Formula & Space group & Case & Functional & Remark & Result & measured \\
\hline
galena (lead sulphide) & Fm-3m & - & HSE & - & theoretical lowest direct bandgap 0.80 eV & smallest direct gap 0.41 eV (rocksalt, 300 K, direct) \\
Nd3B2N4 & Immm & - & GGA-PBEsol & - & crystallographic density D_x 7.18 g/cm3; energy relative to competing phases -13 meV/atom; N(E_F) 0.13 per eV per atom & density 7.13 g/cm³ (orthorhombic, calculated from X-ray cell) \\
Zn₂Rh₃Sr & P6/mmm & - & r²SCAN & - & K_0 127 GPa & - \\
CuRhZr(101) slab & Pnma & - & r²SCAN & - & workfunction 4.26 eV & - \\
half-Heusler RuZrTe & - & - & r²SCAN & - & elastic shear modulus 67 GPa; tensile modulus 174 GPa & - \\
Fe₂Mn₁₃(100) slab & P-1 & - & r²SCAN & - & workfunction 3.91 eV & - \\
Fe₁₁CrSi₄ & P4mm & - & r²SCAN & - & atomic volume 11.2 Å³/atom & - \\
SnCu₃(10-10) slab & P6₃/mmc & - & r²SCAN & - & workfunction 4.48 eV & - \\
In₆Ca₂BaO₁₂ & P-6 & - & an optimally tuned hybrid with spin-orbit coupling & - & theoretical E_g 4.23 eV & - \\
NiCaSi₂O₆ clinopyroxene & - & - & r2SCAN+U & - & magnetization M 0.00 μB per atom & - \\
wurtz-stannite SnCdLi₂S₄(230) slab & - & - & r²SCAN & - & surface energy σ 0.33 J/m2 & - \\
In₃AuLa₂ & Pmm2 & - & r2SCAN+rVV10 & - & K_0 65 GPa & - \\
LaTl₂Cl₅ & Pnma & - & HSE & - & ΔH_f -1.89 eV atom⁻¹ & - \\
ZrHf₂Ge₂ & P4/mbm & - & r²SCAN & - & crystallographic density D_x 10.38 g/cm3; energy relative to competing phases 29 meV/atom; cohesive energy 6.02 eV atom⁻¹; N(E_F) 0.68 per eV per atom & - \\
SmVO3 & Pnma & - & r2SCAN+U+rVV10 & 4f moments left out & maximum local magnetic moment 1.46 μB; saturation magnetisation μ_0M_s 0.00 T; magnetic energy difference ΔE = E_other − E_FM (lowest-energy other order) -32 meV per magnetic atom & - \\
lithium digermanate(010) slab & Ccc2 & - & r²SCAN & - & surface energy σ 0.45 J/m2 & - \\
Al₂ZnGeN₄ & I-42m & - & r²SCAN & - & hydrogenic donor ionization energy E_D 53.2 meV; hydrogenic donor radius 15.2 angstrom; total (electronic + ionic) dielectric constant ε_0 for screening of a point charge 8.9 & - \\
Ru₃Ta & Pm-3m & - & r²SCAN & - & atomic volume 14.5 Å³/atom & - \\
Mo₂LaO₆ & P-31m & - & r²SCAN & - & theoretical E_g 0.00 eV & - \\
Co₃Cu₃Te₂O₁₂(110) slab & I2₁3 & - & r2SCAN+U & - & surface energy σ 1.05 J/m2 & - \\
AuAg₇Pd₄ & P-1 & pair: Ag Pd & a learned potential, in random cells that it relaxed and DFT didn't & - & MLIP ordering energy (MLIP-relaxed cells, no DFT relaxation) 0.0 meV/atom & - \\
IrNi₂Sc₃(01-13) slab & P-3m1 & - & r2SCAN+rVV10 & - & surface energy σ 1.84 J/m2 & - \\
perovskite CrTlO₃ & - & start: r²SCAN+U & G0W0@r2SCAN+U & - & bandgap from one-shot GW on top of r2SCAN+U 0.85 eV; minimum spin-conserving direct band gap (G0W0 on r2SCAN+U) 0.97 eV; energy separation between spin-up and spin-down conduction band minima from single-shot GW on r2SCAN+U 0.00 eV; VBM spin splitting from G0W0 with an r2SCAN+U starting point 0.00 eV & - \\
NiZn3 & I4/mmm & - & r²SCAN & - & crystallographic density D_x 8.42 g/cm3; energy relative to competing phases 33 meV/atom; cohesive energy 2.44 eV atom⁻¹; N(E_F) 0.26 per eV per atom & - \\
SnIn₂ZnO₆ & Ibca & - & HSE & - & theoretical E_g 2.69 eV & - \\
Zn2Sn2As3N & C2 & - & r²SCAN & - & elastic shear modulus 40 GPa; tensile modulus 101 GPa & - \\
GaMgAgTe₃ & C222₁ & - & HSE & - & theoretical E_g 1.77 eV & - \\
Al₃YC₃ & P6₃/mmc & - & r²SCAN & - & elastic shear modulus 146 GPa; tensile modulus 340 GPa & - \\
wurtzite-stannite copper cadmium germanium sulfide & Pmn2₁ & point defect In_Cd & r2SCAN, against HSE06's band edges & - & donor ionisation energy (E_C − E_D) 0.07 eV; acceptor energy level E_A measured from the top of the valence band 1.64 eV; distance of the deepest charge transition level from the closer band edge 0.07 eV & - \\
Sc₂Br₃(001) slab & C2/m & - & HSE06, as a correction to r2SCAN+rVV10 & about 0.7 eV less on a face of like energy & HSE06 ionization potential 4.83 eV; electron affinity (EA) from the HSE06 hybrid functional 3.74 eV & - \\
Al₂MgGeN₄ & I-42m & - & DD-r2SCANH with spin-orbit coupling & - & theoretical E_g 5.63 eV & - \\
OsTi₅(131) slab & Cmmm & - & r²SCAN & - & surface energy σ 2.21 J/m2 & - \\